First-principles data

| compound | space group | case | theory | remark | result |
|---|---|---|---|---|---|
| Rh$_{3}$In$_{4}$ | R$\bar{3}$m | - | mBEEF | - | DOS within ~0.2 eV of E$_{F}$ 0.492 states/eV per atom |
| NiAs-type ScTe | P63/mmc | -0.8% uniaxial strain along [11-20] | MS2 | - | DOS within ~0.2 eV of E$_{F}$ 0.753 states/eV per atom; strain energy E$_{s}$ 0.371 meV/atom; longitudinal stress in uniaxial tension (+) or compression (−) -0.488 GPa |
| Zr$_{4}$WMn$_{5}$ | P4/mmm | in the unit cell of Ti$_{4}$WMn$_{5}$ | WC | - | DOS within ~0.2 eV of E$_{F}$ 0.833 states/eV per atom; DOS spin polarization near E$_{F}$ -7.43 %; largest single-site spin moment (m$_{max}$) 0.265 μB |
| Rh$_{5}$Cu$_{3}$ | Cmmm | in the unit cell of Pt$_{5}$Cu$_{3}$ | PBEsol+SOC | - | DOS within ~0.2 eV of E$_{F}$ 1.576 states/eV per atom |
| ThSi2-type yttrium disilicide | I4$_{1}$/amd | (110)-plane biaxial strain: +1% | r2SCAN+rVV10 | - | DOS within ~0.2 eV of E$_{F}$ 0.400 states/eV per atom |
| Nb$_{2}$RuPt$_{3}$Si$_{4}$ | P$\bar{4}$m2 | at 15 GPa | MS-PBEl | - | DOS within ~0.2 eV of E$_{F}$ 0.448 states/eV per atom |
| TaNb$_{2}$MoC$_{4}$ | Cm | under +5.4% shear between [100] and [010] | r2SCAN | - | DOS within ~0.2 eV of E$_{F}$ 0.267 states/eV per atom; strain energy E$_{s}$ 24.50 meV/atom; τ 13.10 GPa |
| Ag$_{2}$AuCu$_{5}$ | Amm2 | at 15 GPa | v2-sregTM | - | DOS within ~0.2 eV of E$_{F}$ 0.272 states/eV per atom |
| LaNi | Cmcm | - | r2SCAN | - | DOS within ~0.2 eV of E$_{F}$ 0.829 states/eV per atom; average electron speed at the Fermi level 3.998 10⁵ m/s |
| Nb2Co3Cu | R-3m | +1% biaxial strain in the (10-10) plane | PBEsol | - | DOS within ~0.2 eV of E$_{F}$ 1.398 states/eV per atom; strain energy E$_{s}$ 3.417 meV/atom; average in-plane stress (tensile positive) 4.290 GPa |
| Zn2Pb2AsP2Sb | P1 | - | PBEsol | - | DOS within ~0.2 eV of E$_{F}$ 0.068 states/eV per atom |
| β-tungsten | - | under uniaxial strain of -2% in the [111] direction | r2SCAN | doubtful: the average over energy may be far from the value at the Fermi level itself, and can even change the other way | DOS within ~0.2 eV of E$_{F}$ 0.325 states/eV per atom |
| TiMo5 | Cmmm | - | HSE06 | - | DOS within ~0.2 eV of E$_{F}$ 0.375 states/eV per atom; G$_{VRH}$ 120.2 GPa; VRH-averaged elastic modulus E 312.2 GPa; Poisson's ratio from the Hill-averaged bulk and shear moduli 0.299; v$_{L}$ (polycrystal) 6.642 km/s; S-wave velocity of the polycrystalline material 3.558 km/s |
| HfMo$_{7}$ | P4/mmm | - | LDA | - | DOS within ~0.2 eV of E$_{F}$ 0.521 states/eV per atom |
| Fe$_{2}$Pt$_{2}$PdMn$_{2}$Ni | C2/m | - | HSE06 | doubtful: it relaxed to a cell whose proportions differ from the given one's by over 8% | DOS within ~0.2 eV of E$_{F}$ 0.209 states/eV per atom; DOS spin polarization near E$_{F}$ 12.71 %; G$_{VRH}$ 43.08 GPa; VRH-averaged elastic modulus E 117.8 GPa; largest single-site spin moment (m$_{max}$) 4.301 μB; Poisson's ratio from the Hill-averaged bulk and shear moduli 0.367 |
| Nb$_{5}$Ag | Cmmm | under uniaxial strain of +1.6% in the [001] direction, other dimensions fixed | r2SCAN | - | DOS within ~0.2 eV of E$_{F}$ 0.925 states/eV per atom; strain energy E$_{s}$ 3.150 meV/atom; longitudinal stress in uniaxial tension (+) or compression (−) 3.848 GPa |